Ru(cyclo[CH2CHCHCHCHCH])(C6H6) adsorbed on Ru(10-15) | rev-vdW-DF2 (remark: this method missed its lab check) | formation energy w.r.t. Ru(s) + CH4(g) + H2(g): 8.25 eV
SiH3 on Mo(321) | r2SCAN+rVV10//rev-vdW-DF2 (remark: the same calculation in rev-vdW-DF2 missed its lab check) | formation energy with SiH4(g) and H2(g) as reference states: -2.74 eV
H interstitial in low-density amorphous InGaZnO4 (5.53 g/cm³), mean over 6 sites with 1 In + 1 Zn around the site, Fermi level at the conduction band minimum, against ½H2 | hybrid DFT (HSE06) (remark: a learned potential made the glass; not checked against measurements) | ΔE_f for q = -1, considering only hydridic H for q = -1: 0.79 eV